Simulation summary

TaIrCuNi3 [R3m] by LAK (remark: doubtful: it includes the strain energy of another functional's geometry) → energy of mixing from TaIrCu4 and TaIrNi4 in the F-43m structure 15.11 meV/atom
Ni2Cu2IrTa [Imm2] by LAK (remark: doubtful: it includes the strain energy of another functional's geometry) → energy of mixing from TaIrCu4 and TaIrNi4 in the F-43m structure 23.11 meV/atom